First-principles data

Ruddlesden-Popper Sr2TiO4 with 1 Ca for Sr in 4 formula units, stress-free, space group Cm; r2SCAN+rVV10 (remark: not checked against measurements); ECN of Ca: 7.6; maximum deviation of calcium from its ideal crystallographic position: 0.15 Å; avg. bond distance for Ti: 1.949 Å; minimum bond length around Ti: 1.906 Å; ECN of Ti: 6; maximum deviation of titanium from its ideal crystallographic position: 0.05 Å
tetragonal P42/nmc HfO2 with Ca substituting 6.25% of the cation sites and charge-compensating vacancies on 3.12% of the O sites, clamped to the polar phase's (111) plane at +2% biaxial strain, in its own lowest orientation, one quasi-random Hf30Ca2O62 cell; r2SCAN+rVV10 (remark: the tetragonal cell is distorted, and is tetragonal only on average); effective coordination number (ECN) of Ca: 7.0; mean bond length of calcium atoms: 2.386 Å; effective coordination number (ECN) of Hf: 6.6; mean bond length of hafnium atoms: 2.137 Å; effective coordination number (ECN) of O: 3.4; mean bond length of oxygen atoms: 2.145 Å
Pca2₁ Hf0.5Zr0.5O2 with 3.12% Ca on cation sites, compensated by vacancies on 1.56% of O sites, (001) film at 0% biaxial strain, one quasi-random Zr16Hf15CaO63 cell; r2SCAN+rVV10; effective coordination number (ECN) of Ca: 6.0; mean bond length of calcium atoms: 2.298 Å; effective coordination number (ECN) of Hf: 6.7; mean bond length of hafnium atoms: 2.129 Å; effective coordination number (ECN) of Zr: 6.6; mean bond length of zirconium atoms: 2.143 Å
Hf0.5Zr0.5O2 + 6.25 at.% Ca (cation basis), orthorhombic Pbca, antipolar, with 3.12% of O sites empty to balance the dopant charge, stress-free, one quasi-random Hf15Zr15Ca2O62 cell; r2SCAN+rVV10; effective coordination number (ECN) of Ca: 5.8; mean bond length of calcium atoms: 2.312 Å; effective coordination number (ECN) of Hf: 6.6; mean bond length of hafnium atoms: 2.123 Å; effective coordination number (ECN) of Zr: 6.6; mean bond length of zirconium atoms: 2.145 Å
HfO2 with the monoclinic P21/c structure, Ca acceptors on 3.12% of the cation sublattice, O-site vacancies (1.56%) providing charge compensation, clamped to the polar phase's (111) plane at +1% biaxial strain, in its own lowest orientation, one quasi-random Hf31CaO63 cell; r2SCAN+rVV10; effective coordination number (ECN) of Ca: 5.8; mean bond length of calcium atoms: 2.266 Å; effective coordination number (ECN) of Hf: 6.6; mean bond length of hafnium atoms: 2.116 Å; effective coordination number (ECN) of O: 3.4; mean bond length of oxygen atoms: 2.115 Å
TiO2 (anatase, 16 f.u.) with Ti partially replaced by 1 Ca and 2 Ta, lowest arrangement found, stress-free, space group P1; r2SCAN+rVV10 (remark: not checked against measurements); ECN of Ca: 5.7; maximum deviation of calcium from its ideal crystallographic position: 0.06 Å; avg. bond distance for Ta: 1.962 Å; minimum bond length around Ta: 1.882 Å; ECN of Ta: 5.8; maximum deviation of tantalum from its ideal crystallographic position: 0.11 Å
ZrO2 with the monoclinic P21/c structure, Ca acceptors on 3.12% of the cation sublattice, O-site vacancies (1.56%) providing charge compensation, clamped to the polar phase's (001) plane at 0% biaxial strain, in its own lowest orientation, one quasi-random Zr31CaO63 cell; r2SCAN+rVV10; effective coordination number (ECN) of Ca: 5.9; mean bond length of calcium atoms: 2.273 Å; effective coordination number (ECN) of Zr: 6.6; mean bond length of zirconium atoms: 2.138 Å; effective coordination number (ECN) of O: 3.4; mean bond length of oxygen atoms: 2.140 Å
anatase cell of 12 TiO2 units in which calcium replaces 1 of the titanium atoms and 1 oxygen atom is missing, lowest arrangement found, stress-free, space group Cm; r2SCAN+rVV10 (remark: not checked against measurements); ECN of Ca: 5.5; maximum deviation of calcium from its ideal crystallographic position: 0.08 Å; maximum deviation of oxygen from its ideal crystallographic position: 0.67 Å
Ca-alloyed SrTiO3 perovskite with 4 Ca on the Sr sublattice per 8 formula units, one quasi-random cell, (001) film clamped to the lattice of SrRuO3, space group Pm; r2SCAN+rVV10 (remark: not checked against measurements; for one orientation of the dopants); ECN of Ca: 8.1; maximum deviation of calcium from its ideal crystallographic position: 0.51 Å; avg. bond distance for Ti: 1.937 Å; minimum bond length around Ti: 1.817 Å; ECN of Ti: 5.5; maximum deviation of titanium from its ideal crystallographic position: 0.21 Å
tetragonal P42/nmc ZrO2 with Ca substituting 9.38% of the cation sites and charge-compensating vacancies on 4.69% of the O sites, stress-free, one quasi-random Zr29Ca3O61 cell; r2SCAN+rVV10; effective coordination number (ECN) of Ca: 6.7; mean bond length of calcium atoms: 2.340 Å; effective coordination number (ECN) of Zr: 6.7; mean bond length of zirconium atoms: 2.153 Å; effective coordination number (ECN) of O: 3.5; mean bond length of oxygen atoms: 2.163 Å
(Ca, Mo) co-doped monoclinic ZrO2 (P21/c) with 3.12% Ca and 3.12% Mo on the cation sites, stress-free, one quasi-random Zr30CaMoO64 cell; r2SCAN+rVV10; effective coordination number (ECN) of Ca: 6.8; mean bond length of calcium atoms: 2.291 Å; effective coordination number (ECN) of Zr: 6.7; mean bond length of zirconium atoms: 2.140 Å; effective coordination number (ECN) of Mo: 5.9; mean bond length of molybdenum atoms: 1.958 Å
perovskite SrTiO3/CaHfO3 (110) superlattice, 1 and 1 cation planes in turn, stress-free, space group Ccc2; r2SCAN+rVV10 (remark: not checked against measurements); ECN of Ca: 6.2; maximum deviation of calcium from its ideal crystallographic position: 0.55 Å; avg. bond distance for Hf: 2.068 Å; minimum bond length around Hf: 2.032 Å; ECN of Hf: 6; maximum deviation of hafnium from its ideal crystallographic position: 0.10 Å
TiO2:Ca,H (rutile, 1 Ca_Ti + 2 H_i in 8 f.u.), lowest arrangement found, stress-free, space group Cm; r2SCAN+rVV10 (remark: not checked against measurements); ECN of Ca: 6; maximum deviation of calcium from its ideal crystallographic position: 0.11 Å; maximum deviation of oxygen from its ideal crystallographic position: 0.37 Å; avg. bond distance for H: 0.979 Å; minimum bond length around H: 0.979 Å; ECN of H: 1
monoclinic (P21/c) HfO2 with Ca on 6.25% of the cation sites and Mo on 6.25% of the cation sites, stress-free, one quasi-random Hf28Ca2Mo2O64 cell; r2SCAN+rVV10; effective coordination number (ECN) of Ca: 6.6; mean bond length of calcium atoms: 2.277 Å; effective coordination number (ECN) of Hf: 6.6; mean bond length of hafnium atoms: 2.123 Å; effective coordination number (ECN) of Mo: 6.1; mean bond length of molybdenum atoms: 1.961 Å